Computed values

compound	symmetry	method	DOS within ~0.4 eV of EF [states/eV per atom]
Nb6AlSiC4	P-6m2, No. 187	revPBE	0.401